compound, space group, system, method, density of states within about 0.4 eV of the Fermi energy [states/eV per atom]
BaPt2Ga2, "I4/mmm, No. 139", "neutral Pt antisite on the Ga site (Pt_Ga), periodic cell with 25 atoms", OFR2, 0.519